DFT-r2SCAN gives a Mn dopant on a Si site (Mn_Si) (site 2 of 3) in orthorhombic pentaniobium trisilicide (Nb₅Si₃) (space group Fmmm) (on 1 of 12 sublattice sites) a lattice parameter a of 9.339 Å, a unit cell dimension b of 9.327 Å, a cell parameter along the c axis of 11.90 Å, a mean dopant–neighbour distance over the 9 closest atoms of 2.622 Å and a volume change per atom of 0.591 %.